Calculated properties

An O atom (neighbours Ga at 1.79 Å (which has 4 O), Ga at 1.85 Å (4 O), In at 2.08 Å (6 O)) in low-density amorphous structure of InGaZnO<sub>4</sub> at 4.75 grams per cubic centimetre (sample 7, generated by quenching, no defect introduced, smeared by 1 eV, energy axis anchored to the peak position measured for ZnO) was studied in r2SCAN with a full core hole (remark: such values missed their lab check; a learned potential made the glass), where its onset of the O K-edge absorption (where the cross-section reaches 0.25 Mb) equals 532.88 eV, its centroid of the O K-edge absorption (over 528 to 548 eV) equals 539.18 eV, its peak energy of the O K-edge absorption (1st of 3 peaks) equals 534.5 eV, its peak energy of the O K-edge absorption (2nd of 3 peaks) equals 538.1 eV and its peak energy of the O K-edge absorption (3rd of 3 peaks) equals 543.2 eV.
Within LAK with a full core hole on r2SCAN geometries, an O atom (neighbours Ga at 1.88 Å (which has 4 O), Ga at 2.02 Å (5 O), In at 2.28 Å (6 O), In at 2.49 Å (6 O)) in amorphous In-Ga-Zn-O (In:Ga:Zn = 3:2:1) (sample 3, generated by quenching, no defect introduced, smeared by 1 eV, energy axis anchored to the peak position measured for ZnO) (remark: such values missed their lab check; a learned potential made the glass) is found to have an onset of the O K-edge absorption (where the cross-section reaches 0.25 Mb) of 531.98 eV, a centroid of the O K-edge absorption (over 528 to 548 eV) of 538.06 eV, a peak energy of the O K-edge absorption (1st of 2 peaks) of 534.1 eV and a peak energy of the O K-edge absorption (2nd of 2 peaks) of 540.0 eV.
Within r2SCAN with half a core hole, an O atom (neighbours Ga at 1.88 Å (which has 4 O), In at 2.27 Å (5 O), In at 2.28 Å (6 O), In at 2.30 Å (6 O)) in a-In-Ga-O (cation ratio In:Ga = 2:1) (sample 5, generated by quenching, no defect introduced, smeared by 1 eV, energy axis anchored to the peak position measured for ZnO) (remark: such values missed their lab check; a learned potential made the glass) is found to have an onset of the O K-edge absorption (where the cross-section reaches 0.25 Mb) of 532.03 eV, a centroid of the O K-edge absorption (over 528 to 548 eV) of 538.42 eV, a peak energy of the O K-edge absorption (1st of 2 peaks) of 534.1 eV and a peak energy of the O K-edge absorption (2nd of 2 peaks) of 538.1 eV.
Within LAK with a full core hole on r2SCAN geometries, a random O atom in a-In-Zn-O (cation ratio In:Zn = 1:1) (defectless) (remark: such values missed their lab check; a learned potential made the glass) is found to have an onset of the O K-edge absorption (where the cross-section reaches 0.25 Mb, with 1 eV broadening, calibrated to ZnO's measured peak, mean over 56 sites) of 531.60 eV, an onset of the O K-edge absorption (where the cross-section reaches 0.25 Mb, with 1 eV broadening, calibrated to ZnO's measured peak, lowest of 56 sites) of 530.71 eV, an onset of the O K-edge absorption (where the cross-section reaches 0.25 Mb, with 1 eV broadening, calibrated to ZnO's measured peak, highest of 56 sites) of 532.29 eV, a scatter (1σ) of the onset of the O K-edge absorption (over 56 sites) of 0.39 eV, an onset of the O K-edge absorption (where the cross-section reaches 0.25 Mb, with 1 eV broadening, calibrated to ZnO's measured peak, mean over the 3 sites where it's bonded to 2 In and 1 Zn) of 530.93 eV and an onset of the O K-edge absorption (where the cross-section reaches 0.25 Mb, with 1 eV broadening, calibrated to ZnO's measured peak, mean over the 20 sites where it's bonded to 2 In and 2 Zn) of 531.74 eV.
Within r2SCAN with a full core hole, an O atom (neighbours Ga at 1.83 Å (which has 4 O), Ga at 1.85 Å (4 O), Zn at 1.98 Å (4 O)) in a-Ga-Zn-O (cation ratio Ga:Zn = 2:1) (sample 6, generated by quenching, no defect introduced, smeared by 1 eV, energy axis anchored to the peak position measured for ZnO) (remark: such values missed their lab check; a learned potential made the glass) is found to have an onset of the O K-edge absorption (where the cross-section reaches 0.25 Mb) of 532.63 eV, a centroid of the O K-edge absorption (over 528 to 548 eV) of 538.85 eV, a peak energy of the O K-edge absorption (1st of 3 peaks) of 534.3 eV, a peak energy of the O K-edge absorption (2nd of 3 peaks) of 539.5 eV and a peak energy of the O K-edge absorption (3rd of 3 peaks) of 542.9 eV.